First-principles data

Compound  Space group  Theory  Remark  Highest optical phonon frequency at Γ [cm⁻¹]
Sr2YTaO6  P21/c  r2SCAN  without LO-TO splitting  800
BeBa3O4  #167  r2SCAN  without LO-TO splitting  895
SnHf3O8  #13  r2SCAN  without LO-TO splitting  780
TaDyCa2O6  #7  r2SCAN  without LO-TO splitting  760
SnZrSr2Si2O10  #2  HSE06  without LO-TO splitting  960
monazite-type LaAsO4  #14  HSE06  without LO-TO splitting  886
HfB2O5  P21/c  r2SCAN  without LO-TO splitting  1153
TiZr2Pb3O9  #156  r2SCAN  without LO-TO splitting  794